## oxygen vacancy near the a-HfO2/a-In2O3 interface, 0.6 Å from interface 1 in a-In2O3, coordinated by 1 Hf and 2 In
HISS results
remark: one site in one model; one charge is only metastable; the glass itself may hold the carrier; a lower state of another sort isn't counted; a lower structure may be missing; the same calculation in HSE06 missed its lab check
thermodynamic charge-state transition energy (+2/+1) measured from the valence band top of amorphous In2O3: 3.47 eV